DFT results

At the EAM (force field) level, Fe3Co2Ni (Cmmm) (-1% biaxial strain in the (001) plane) (remark: doubtful: it relaxed to a cell whose proportions differ from the given one's by over 8%) shows a strain energy of 0.701 meV atom⁻¹ and a mean in-plane stress σ∥ (positive = tensile) of -0.963 GPa.